Calculated properties

Within DFT-PBE, CsCu5S3 in Pmma is found to have a formation energy per atom of -0.4 eV atom⁻¹. Within r2SCAN+rVV10, cubic Pa₃Co₃Sb₄ in I4̄3d is found to have a shear modulus G of 75 GPa and an elastic modulus (E) of 192 GPa. orthorhombic WIrB₄ in Pmma was studied in DFT-r2SCAN, where its formation energy per atom equals -0.3 eV atom⁻¹. Within G0W0 from r2SCAN, monoclinic NaH₂BCO₅ in P2₁ is found to have an offset of the lowest direct bandgap above the fundamental bandgap in one-shot GW before excitonic corrections of 0.23 eV. orthorhombic Cs₃HgBr₅ in Pnma was studied in r2SCAN+rVV10, where its magnetic moment per atom equals 0.0 μ_B/atom. trigonal KLuP₂S₆ in P312 was studied in DD-RSH-CAM with spin-orbit coupling, where its calculated difference between the lowest direct and fundamental band gaps (E_dir − Eg) in DD-RSH-CAM equals 0.14 eV. Ba2SrZr2O7 in Cmc21 was studied in DFT-r2SCAN, where its magnetic moment per atom equals 0.0 μ_B/atom. rhombohedral Na₂CaMnCl₆ in R3̄ was studied in r2SCAN+U, where its formation energy per atom equals -2.1 eV atom⁻¹. YScO3 in Pnma was studied in DFT-r2SCAN, where its B0 equals 178 GPa. tetragonal K₂NaMnF₆ in P4/mnc was studied in r2SCAN+U, where its B0 equals 49 GPa. triclinic Lu₂Hf₅O₁₃ in P1 was studied in DFT-HSE06, where its formation energy per atom equals -3.6 eV atom⁻¹. orthorhombic FeCoB in Ima2 was studied in DFT-r2SCAN, where its maximum local magnetic moment equals 2.51 Bohr magnetons, its magnetisation μ0M equals 1.63 T, its unsigned degree of spin polarisation at EF equals 60 % and its E(lowest non-FM order) − E(FM) equals 141 meV per magnetic atom. Within RPBE, rhombohedral Sr₂Ac₆O₁₁ in R3̄m (compare: mixture) is found to have a volume V from the Hammer–Hansen–Nørskov functional (RPBE) of 19.19 Å3/atom and a formation energy computed using the RPBE functional of -2.982 eV atom⁻¹. rhombohedral Fe₃RhO₆ in R3 was studied in DFT-r2SCAN, where its maximum local magnetic moment equals 3.75 Bohr magnetons, its magnetisation μ0M equals 0.57 T and its E(lowest non-FM order) − E(FM) equals -223 meV per magnetic atom. Within DFT-PBE, orthorhombic LaGeTe in Pnma is found to have a volume per atom of 30 Å3/atom. VBrOF6 in P-1 was studied in r2SCAN+D4, where its formation energy per atom equals -2.0 eV atom⁻¹. MnO(OH) in Cm was studied in DFT-PBEsol, where its magnetic moment per atom equals 0.0 μ_B/atom. monoclinic KNbTe₂ in P2₁/m was studied in DFT-r2SCAN, where its volume per atom equals 29 Å3/atom. Ni4GaAl2Si in P4/mmm was studied in DFT-r2SCAN, where its magnetic moment per atom equals 0.0 μ_B/atom. Within DFT-r2SCAN, orthorhombic SrMgPt in Pnma is found to have a magnetic moment per atom of 0.0 μ_B/atom. Within HSEsol, monoclinic LuScCl₃ in C2/m is found to have a calculated direct gap Eg^dir of 1.23 eV and a ρ of 4.71 g/cm³. Within r2SCAN+rVV10, orthorhombic Fe₂SeS₃ in Pmn2₁ is found to have a magnetic moment per atom of 0.0 μ_B/atom. rhombohedral AgCrSe₂ in R3̄m was studied in r2SCAN+rVV10, where its ρ equals 6.75 g/cm³, its E_compound − E_competing phases equals 22 meV atom⁻¹ and its cohesive energy equals 3.63 eV atom⁻¹. La2NiZn5 in Amm2 was studied in DFT-PBE, where its shear modulus G equals 21 GPa and its elastic modulus (E) equals 58 GPa.